Computed values

With GLLB-SC, we obtain for HfZrO4 in Pmmn (-2% biaxial strain in the (001) plane) a reciprocal of the direction-averaged inverse hole effective mass of 1.316 m_0.
With DFT-PBE, we obtain for orthorhombic PbGaAlTe₄ in I222 a crystallographic density Dx of 5.879 g cm⁻³, an average nearest-neighbour interatomic distance of 2.775 Å, a length of lattice vector a of 6.730 Å, a unit cell dimension b of 8.254 Å, a c lattice constant of 8.281 Å and an average Pb-site bond length (8 nearest neighbors) of 3.479 Å.
With LDA+U, we obtain for orthorhombic ZrSiO₄ in Cmmm a computed electronic band gap of 1.4 eV. Experiment gives ZrSiO4 (phase not stated) a band gap of 6.5 eV.
Calculations on tetragonal GeZrO₄ in P4̄m2 (lattice fixed to that of HfZrO₄) with HSE03 yield a computed minimum vertical band gap of 1.179 eV.
Calculations on trigonal Hg₃Zn₅Se₈ in P3m1 with PET-OMat-S (machine-learned potential) yield a bulk modulus B0 of 49 GPa.
With AM05, we obtain for orthorhombic HfSi₂O₆ in C222 (remark: doubtful) a reciprocal of the direction-averaged inverse hole effective mass of 1.963 m_0.
With DFT-PBE, we obtain for MgZn3O4 in Pc an energy difference ΔE with respect to the I4̄2m ordered configuration of 0.926 meV/atom.
With PET-MAD-S 1.6 (machine-learned potential), we obtain for orthorhombic CdZnSSe in Pmm2 a formation energy of -0.9 eV atom⁻¹.
Calculations on monoclinic AgCrMn₃O₈ in C2/m with PBE+U yield a magnetic moment of 0.0 μB per atom.
Calculations on B2 NiGa (-3% isotropic strain within the (110) plane) with DFT-PBEsol yield a minimum optical phonon frequency ω_min at the Γ point (imaginary modes negative) of 193.1 cm-1.
Calculations on NaCl-type SrTe with SCAN yield a volume of 38 Å³ per atom.
With SevenNet-l3i5+D3(BJ) (machine-learned potential), we obtain for Cu2GaAlO4 in P2/m a formation energy of -1.7 eV atom⁻¹.
With DFT-PBEsol, we obtain for hexagonal TaAl₂ in P6₂22 (under an applied pressure of 4 GPa) an electronic DOS in a window of about ±0.2 eV centered on the Fermi energy of 0.679 states/eV per atom.
With DFT-PBEsol, we obtain for monoclinic Ti₂SiGe in P2₁/m (+0.5% isotropic strain within the (001) plane) a length of lattice vector a of 5.047 Å, a unit cell dimension b of 3.651 Å, a c lattice constant of 13.36 Å, a crystallographic density Dx of 5.391 g cm⁻³, an average nearest-neighbour interatomic distance of 2.508 Å and a shortest Si–X distance (X in the first shell) of 2.400 Å.
With DFT-PBEsol, we obtain for orthorhombic Hf₂TiNbN₄ in Pmmm a volume of 11 Å³ per atom.
With DFT (r2SCAN), we obtain for In2GaAlN4 in Pm a volume of 13 Å³ per atom.